Calculated properties

| formula | space group | theory | result |
|---|---|---|---|
| ZrCuAu2 | Pmmn | r2SCAN | 4d orbital population per Zr atom (occupied states) 3.2; Zr 4d-band center vs. EF (occupied states) -2.91 eV; 3d orbital population per Cu atom (occupied states) 9.7; Cu 3d-band center vs. EF (occupied states) -2.87 eV; 5d orbital population per Au atom (occupied states) 9.6; Au 5d-band center vs. EF (occupied states) -5.27 eV |
| CaBi2B4O10 | P-1 | r2SCAN | 6s orbital population per Bi atom (occupied states) 1.8; VBM-referenced center of mass of the occupied Bi 6s partial DOS -7.89 eV; 6p orbital population per Bi atom (occupied states) 1.3; VBM-referenced center of mass of the occupied Bi 6p partial DOS -3.49 eV; 2p orbital population per B atom (occupied states) 1.1; VBM-referenced center of mass of the occupied B 2p partial DOS -5.31 eV |